[r²SCAN+rVV10] Li3Lu3Pd4Te14 in P3m1: density = 7.36 g cm⁻³, energy above the lowest-energy combination of other phases = 59 meV per atom, E_coh = 3.82 eV atom⁻¹, DOS at EF = 0.31 per eV per atom